DFT results

MgO, osmium atom occupying a magnesium lattice site, charge +1, spin 1/2, about D4h symmetry by r2SCAN on HSE06 geometries -> integrated spin density summed over all Mg sites 0.01 electrons, integrated spin density summed over all O sites 0.23 electrons, integrated spin density summed over all Os sites 0.76 electrons